First-principles data

Ga2S2Se in P-3m1, at 4 GPa; PBE+D3(BJ); theoretical electronic band gap: 0.00 eV
AlSbP2Br2 in P2/m, at 1 GPa; DFT-PBEsol; theoretical electronic band gap: 0.00 eV